crystal	symmetry	functional	V/N [Å3/atom]
AlPdNb	P6₃/mmc	mBEEF	15.4
Nb2Pt	I4/mcm	r2SCAN+SOC	17.7